With HSE06 hybrid DFT, we obtain for a Si vacancy with added H near the interface of nitrided SiO2 on 4H-SiC(11-20) (d = 2.2 Å into 4H-SiC from interface 1) (remark: one site in one model; the passivant doesn't stay bonded at the defect; the defect moves or rebonds away from this site; its rebonding leaves an atom further out short of a bond; its depth differs with its charge) a net spin moment (charge state +3) of 0.00 μB, a length of the H atom's shortest bond, to N (charge state +3) of 1.037 Å and an intrinsic atomic orbital (IAO) charge of the H atom (charge state +3) of 0.32 e.
Calculations on O vacancy with added F near the amorphous HfO2/amorphous SiO2 interface (model 2) (in the amorphous HfO2, 0.3 Å away from interface 1) with HSE06 hybrid DFT (remark: one site in one model) yield a net spin moment (charge state +1) of 0.00 μB, a length of the F atom's shortest bond, to Si (charge state +1) of 1.638 Å and an intrinsic atomic orbital (IAO) charge of the F atom (charge state +1) of -0.51 e.
Calculations on an N vacancy with added F near the interface of h-BN on monolayer MoS2 (1.8 Å into the h-BN from interface 1) with HSE06+D3(BJ) (remark: one site in one model) yield a net spin moment (charge state +1) of 1 μB, a length of the F atom's shortest bond, to B (charge state +1) of 1.510 Å, an intrinsic atomic orbital (IAO) charge of the F atom (charge state +1) of -0.16 e and a largest Hirshfeld spin of one atom, on B (charge state +1) of 0.50 μB.
Calculations on an N dangling bond (backed by two Si) with S in place of the N near the interface of Si3N4 on the polar faces of GaN (2.5 Å into the amorphous Si3N4 from interface 2, the N face, (000-1), of GaN against Si3N4) with HSE06 hybrid DFT (remark: one site in one model) yield a net spin moment (charge state +1) of 1 μB, a length of the S atom's shortest bond, to Si (charge state +1) of 2.079 Å, an intrinsic atomic orbital (IAO) charge of the S atom (charge state +1) of -0.30 e and a largest Hirshfeld spin of one atom, on S (charge state +1) of 0.55 μB.
Calculations on an As dangling bond (backed by one As, one Ga and one In) with added SH near the interface of Al2O3 on As-terminated In0.5Ga0.5As(001) (In0.5Ga0.5As side of interface 2 with Al2O3 (lower In0.5Ga0.5As(001) face, As-terminated), distance 1.3 Å) with HSE06 hybrid DFT (remark: one site in one model; the passivant doesn't stay bonded at the defect; the defect moves or rebonds away from this site; its depth differs with its charge) yield a net spin moment (charge state -2) of 0.00 μB.
With HSE06 hybrid DFT, we obtain for an Al vacancy near the interface of SiO2 on the polar faces of Al0.25Ga0.75N (5.8 Å into the Al0.25Ga0.75N from interface 1, the metal face, (0001), of Al0.25Ga0.75N against SiO2, at a site bonded to 4 N) (remark: one site in one model; the defect moves or rebonds away from this site) a net spin moment (charge state +4) of 1 μB, a shortest distance across the vacancy, N-N (charge state +4) of 1.26 Å and a largest Hirshfeld spin of one atom, on N (charge state +4) of 0.75 μB.
Calculations on isolated zinc adatom on an unsupported 2H-WSe2 monolayer with HSE06 hybrid DFT (remark: such sites, shapes and spins missed their lab check) yield a net spin moment (charge +1) of 1 μB, a distance from the Zn atom to its nearest neighbour, Se (charge +1) of 2.69 Å, a height of the Zn atom above the sheet's outer atomic plane (charge +1) of 1.87 Å, a Bader charge of the Zn atom (charge +1) of 0.57 e, a net spin moment (charge 0) of 0.0 μB and a distance from the Zn atom to its nearest neighbour, Se (charge 0) of 3.99 Å.
Calculations on C_O accompanied by added F near the interface of an a-SiO2 layer on a-InGaZnO4 (model #2) (in the amorphous InGaZnO4, 1.9 Å away from interface 1) with HSE06 hybrid DFT (remark: one site in one model; its depth differs with its charge) yield a net spin moment (charge state +1) of 0.00 μB.
With HSE06 hybrid DFT, we obtain for Si-site B complexed with H in the vicinity of the Si(001)–SiO2 interface (0.6 Å on the silicon side of interface no. 1) (remark: one site in one model) a net spin moment (charge state +1) of 1 μB and a largest Hirshfeld spin of one atom, on Si (charge state +1) of 0.51 μB.